Computed values

La15Ge9O (space group P6_3mc, no. 186) | r2SCAN (remark: the magnetic order is undecided) | net magnetization 0.11 μB/atom